InGa3N4 (Pm, No. 6), +1% uniaxial strain along [010]; GGA-PBE; lowest zone-center optical phonon frequency (negative if imaginary): 104.2 cm⁻¹
In3Ga2AlP6 (Cm, No. 8); PET-OMAD-S (machine-learned potential); lowest zone-center optical phonon frequency (negative if imaginary): 48.51 cm⁻¹
W2TiRuO8 (Pm, No. 6); PET-OMAD-S (machine-learned potential); lowest zone-center optical phonon frequency (negative if imaginary): 95.25 cm⁻¹
ScInGa2O6 (R3); SevenNet-l3i5+D3(BJ) (machine-learned potential); lowest zone-center optical phonon frequency (negative if imaginary): 144.8 cm⁻¹
CsRbZrBr3I3 (C2, No. 5); PET-OMAD-S (machine-learned potential); lowest zone-center optical phonon frequency (negative if imaginary): 16.90 cm⁻¹
PbZnSSe (R3m); vdW-DF-cx; lowest zone-center optical phonon frequency (negative if imaginary): 59.40 cm⁻¹
VO2, 2D sheet; GGA-PBE; lowest zone-center optical phonon frequency (negative if imaginary): -206.1 cm⁻¹
Cs2SnI6 (Fm-3m); GGA-PBEsol; lowest zone-center optical phonon frequency (negative if imaginary): 10.16 cm⁻¹
cubic LaAlO3 (Pm-3m), +3% biaxial strain in the (111) plane; PET-MAD-S 1.6 (machine-learned potential); lowest zone-center optical phonon frequency (negative if imaginary): 97.46 cm⁻¹
ScZnInO4 (R3m, No. 160); GGA-PBEsol; lowest zone-center optical phonon frequency (negative if imaginary): 79.28 cm⁻¹; mean electronic dielectric constant ε_∞: 4.652; orientationally averaged refractive index in the long-wavelength limit: 2.157
ScAgI4 (P2/m, No. 10); PET-OMat-S+D3(BJ) (machine-learned potential); lowest zone-center optical phonon frequency (negative if imaginary): 34.26 cm⁻¹
P, 2D sheet, +1.6% uniaxial strain along a shortest lattice vector; RPBE; lowest zone-center optical phonon frequency (negative if imaginary): 147.3 cm⁻¹